First-principles data

- Ca2CoRu3B4 (space group P-4m2): r2SCAN magnetization M 0.00 Bohr magnetons per atom